Measurements on unstrained CdTe (cubic, F-43m) find a density of 5.85 g/cm³. According to PBEsol, cadmium(II) telluride (space group #181) (-2% [0001] uniaxial strain) has an a-axis lattice constant of 4.574 Å, a c-axis lattice parameter of 10.08 Å, a crystallographic density D$_x$ of 6.547 g cm⁻³, a mean nearest-neighbour distance of 2.838 Å, a minimum first-shell distance around Te of 2.838 Å and a maximum first-shell Te–neighbour separation r$_{max}$ of 2.838 Å.